Simulation summary

ScGaGeSiO7 in No. 1
functional: r²SCAN
remark: doubtful: the cell and its end members may not have kept one structure
Sc2GeSiO7–Ga2GeSiO7 mixing energy (Cm endmembers as reference): 6.739 meV per atom